Simulation summary

Formula & Space group & System & Theory & Remark & Result \\
\hline
L12 Fe3Ge & - & - & PBEsol+DMFT & - & largest lasting moment of a d shell in the paramagnet 1.750 μB; largest instantaneous moment of a d shell 2.310 μB; mass enhancement of the quasiparticles 4.685 \\
Ta2NiSi2 & Immm & - & PBEsol+DMFT & - & largest lasting moment of a d shell in the paramagnet 0.023 μB; largest instantaneous moment of a d shell 0.972 μB; mass enhancement of the quasiparticles 1.038 \\
ordered VCoSi0.25Ge0.75 & P-43m & at p = 8 GPa & PBEsol+DMFT & - & largest lasting moment of a d shell in the paramagnet 0.000 μB; largest instantaneous moment of a d shell 1.840 μB \\
TaWMo2 & C2/m & - & PBEsol+DMFT & - & largest lasting moment of a d shell in the paramagnet 0.039 μB; largest instantaneous moment of a d shell 1.735 μB; mass enhancement of the quasiparticles 1.051 \\
RhB & Immm & - & PBEsol+DMFT & - & largest lasting moment of a d shell in the paramagnet 0.051 μB; largest instantaneous moment of a d shell 1.278 μB; mass enhancement of the quasiparticles 1.081 \\
MnCu4In & F-43m & +2% uniaxial deformation along [110] & PBEsol+DMFT & - & largest lasting moment of a d shell in the paramagnet 3.737 μB; largest instantaneous moment of a d shell 3.835 μB \\
MgPtPdGe & Pmmm & - & PBEsol+DMFT & - & largest lasting moment of a d shell in the paramagnet 0.011 μB; largest instantaneous moment of a d shell 0.633 μB; mass enhancement of the quasiparticles 1.006 \\
TaRu5Si4 & P4/mmm & biaxial ε∥ = +0.75%, (110) plane & PBEsol+DMFT & - & largest lasting moment of a d shell in the paramagnet 0.034 μB; largest instantaneous moment of a d shell 1.442 μB; mass enhancement of the quasiparticles 1.064 \\
ScIrPdIn & I-4m2 & - & PBEsol+DMFT & - & largest lasting moment of a d shell in the paramagnet 0.000 μB; largest instantaneous moment of a d shell 0.735 μB; mass enhancement of the quasiparticles 1.008 \\
Hf2MoPt & Fm-3m & - & PBEsol+DMFT & - & largest lasting moment of a d shell in the paramagnet 0.000 μB; largest instantaneous moment of a d shell 1.641 μB; mass enhancement of the quasiparticles 1.022 \\
WRu2Ni & P4/mmm & -1% uniaxial deformation along [001] & PBEsol+DMFT & - & largest lasting moment of a d shell in the paramagnet 0.104 μB; largest instantaneous moment of a d shell 1.526 μB; mass enhancement of the quasiparticles 1.213 \\
Pd4S3O & I-42m & - & PBEsol+DMFT & - & largest lasting moment of a d shell in the paramagnet 0.000 μB; largest instantaneous moment of a d shell 0.857 μB; mass enhancement of the quasiparticles 1.092 \\
Rh2CdIn3 & Fmmm & - & PBEsol+DMFT & - & largest lasting moment of a d shell in the paramagnet 0.049 μB; largest instantaneous moment of a d shell 1.123 μB; mass enhancement of the quasiparticles 1.064 \\
NbAsS & Immm & -3% uniaxial deformation along [001] & PBEsol+DMFT & - & largest lasting moment of a d shell in the paramagnet 0.198 μB; largest instantaneous moment of a d shell 1.684 μB; mass enhancement of the quasiparticles 1.134 \\
VSe & P6_3/mmc & biaxial ε∥ = -1.6%, (0001) plane & PBEsol+DMFT & not the ground state & largest lasting moment of a d shell in the paramagnet 2.939 μB; largest instantaneous moment of a d shell 3.094 μB \\
RhF3 & R-3c & - & PBEsol+DMFT & - & largest lasting moment of a d shell in the paramagnet 0.009 μB; largest instantaneous moment of a d shell 0.814 μB \\